{"formula": "LaAt3", "case": "atomically thin sheet", "xc": "r²SCAN", "electron affinity [eV]": 3.57}
{"formula": "Ga2GeTe(110) surface", "sg": "No. 122", "case": "d_slab = 12.6 Å", "xc": "GGA-PBEsol", "electron affinity [eV]": 4.07}
{"formula": "Re2SSe3", "sg": "P-1", "case": "sheet, 1 layer", "xc": "MS0", "electron affinity [eV]": 3.96}
{"formula": "Cu2HfSe3", "sg": "No. 11", "case": "atomically thin sheet, thickness 1 layer", "xc": "DFT-LDA", "electron affinity [eV]": 4.69}
{"formula": "ordered In0.75Al0.25As0.5Sb0.5(11-20) surface", "sg": "No. 156", "case": "d_slab = 4.4 Å", "xc": "HISS+SOC", "electron affinity [eV]": 3.50}
{"formula": "Y2CN2O2(11-20) surface", "sg": "No. 164", "case": "d_slab = 5.5 Å", "xc": "GGA-PBEsol", "electron affinity [eV]": 1.66}
{"formula": "KGeTe3(001) surface", "sg": "No. 2", "case": "d_slab = 19.6 Å", "xc": "r²SCAN", "electron affinity [eV]": 3.42}
{"formula": "WSTe", "sg": "No. 44", "case": "atomically thin sheet, thickness 1 layer", "xc": "TASK", "electron affinity [eV]": 3.45}